When the mercury phosphide Hg$_3$P$_8$ (space group P-3m1) is calculated with r2SCAN+D4, the E$_f$ is 0.09 eV/atom.

When Cd$_2$OS (space group Pna2$_1$) is calculated with DFT-HSE06, the computed minimum direct energy gap is 1.63 eV, the ρ$_{calc}$ is 5.58 g/cm^3 and the decomposition energy ΔE$_d$ (compound minus competing phases) is 28 meV per atom.

We ran an optimally tuned hybrid (PBE-based) on the lithium copper antimonide Li$_2$CuSb (space group F-43m) and found that its optimally tuned short-range exact-exchange fraction is 22.6 % and its ⟨r²⟩ − ⟨r⟩² of the Wannier function used for tuning is 4.29 Å².

We ran r2SCAN+rVV10 on Ca3CdTe4 (space group P-43m) and found that its V/N is 41.4 Å^3/atom.

We ran DFT-r2SCAN on Hf2InN (space group P63/mmc) and found that its ρ$_{calc}$ is 12.05 g/cm^3, its decomposition energy ΔE$_d$ (compound minus competing phases) is -27 meV per atom, its cohesive energy per atom is 6.11 eV/atom and its density of states at the Fermi energy is 0.36 per eV per atom.

We ran DFT-r2SCAN on the praseodymium manganese germanide PrMn$_2$Ge$_2$ (space group I4/mmm) and found that its E$_f$ is -0.62 eV/atom.

When the silver cadmium indium sulfide AgCdInS$_3$ (space group C222$_1$) is calculated with DFT-HSE06, the computed E$_g$ is 1.64 eV.

We ran DFT-r2SCAN on the magnesium vanadium selenide MgV$_4$Se$_8$ (space group F-43m) and found that its E$_f$ is -1.00 eV/atom.

We ran DFT-HSE06 on the calcium bismuth telluride CaBi$_2$Te$_4$ (space group R-3m) and found that its computed minimum direct energy gap is 1.25 eV.

We ran DFT-HSE06 on the magnesium zinc sulfide Mg$_3$ZnS$_4$ (space group Pmn2$_1$) and found that its computed minimum direct energy gap is 4.21 eV, its ρ$_{calc}$ is 2.51 g/cm^3 and its decomposition energy ΔE$_d$ (compound minus competing phases) is 16 meV per atom.

When AgCu$_2$O$_{10}$S$_2$ (space group P-1) is calculated with r2SCAN+U, the V/N is 12.3 Å^3/atom.

When a K$_2$SbAs(001) slab (space group P2$_1$/c) is calculated with r2SCAN+rVV10, the surface energy γ is 0.28 J/m^2.